Simulation summary

Calculations on Ni2ZnSn2 [P-3m1] with DFT-r2SCAN yield a cell volume per atom of 16.3 A^3/atom.
Calculations on Hg2GeSiP4 [I-4] with DFT-HSE06 yield a calculated band-gap energy of 1.42 eV.